First-principles data

Within r²SCAN, LiSc2Ga2 [P4/mbm] (-2.4% biaxial strain in the (100) plane) is found to have an atomic volume of 18.7 Å³ per atom. Within PBEsol, HfVSe4 [Cmmm] (+2% uniaxial strain along [100]) is found to have a net magnetic moment μ of 0.17 μB/atom. Pd2GeSi [P2_1] (+2.4% biaxial strain in the (001) plane) was studied in LDA, where its calculated E_gap equals 0.00 eV. Within LDA, Ta2Nb2VN5 [Imm2] (at 4 GPa) is found to have a near-Fermi-level density of states (DOS, window half-width ≈ 0.2 eV) of 0.432 states/eV per atom. In5P2AsBi2 [Cm] was studied in PET-OMAD-S (machine-learned potential), where its atomic volume equals 30.3 Å³ per atom. Within PBE, a two-dimensional (2D) nanosheet of TiSTe (+1% biaxial strain in its plane) is found to have an average nearest-neighbor distance ⟨d_NN⟩ of 2.547 Å, a thickness between the outermost atoms of 3.076 Å, a minimum distance from Ti to its nearest neighbors of 2.410 Å and a longest center-to-vertex distance in the Ti coordination polyhedron of 2.410 Å. Within PBEsol, FePtNi6 [P4/mmm] (+1% biaxial strain in the (110) plane) is found to have a strain perpendicular to the (110) plane of -0.676 %. TiIrO4 [Cmmm] was studied in MACE-MPA-0 (machine-learned potential), where its B_0 equals 207 GPa. TiIr3O8 [Cmmm] was studied in PBEsol, where its longest center-to-vertex distance in the Ti coordination polyhedron equals 1.960 Å. PbHgTe2 [R-3m] was studied in PBEsol, where its length of lattice vector a equals 4.412 Å, its cell length c equals 21.33 Å, its calculated density equals 9.184 g cm⁻³ and its average nearest-neighbor distance ⟨d_NN⟩ equals 3.076 Å. MgCdTe2 [I-42d] was studied in PBEsol, where its E_f equals -0.59 eV/atom. Within PBE, CoNiSi4 [I4_1/amd] (+1.6% uniaxial strain along [110]) is found to have a mean lateral strain ε_lat of -0.415 %.